DFT results

Formula; Space group; Theory; Remark; Energy of mixing from In2O3 and V2O3 in the R-3c structure [meV/atom]
In1 O3 V1; R3c, rhombohedral; AM05; doubtful: it includes the strain energy of another functional's geometry; 71.94